Computed values

Crystal, Symmetry, Functional, Computed direct band gap [eV], experiment
WLi₂S₄, I-42m, HSE06 hybrid DFT, 2.982, -
tetragonal BiOBr, P4/nmm, TASK, 3.813, "smallest direct gap = 3.0 eV (293 K, optical absorption)"